Calculated properties

crystal & method & valence offset (film less substrate) [eV] & conduction offset (film less substrate) [eV] \\
\hline
orthorhombic InS (010) grown on rhombohedral SrZrN2 (10-14) & r2SCAN+rVV10 with HSE06 band edges & -1.00 & -0.26 \\
trigonal BeF2 (10-10) grown on hexagonal K3Sb (0001) & r2SCAN+rVV10 with HSE06 band edges & -7.23 & 2.97 \\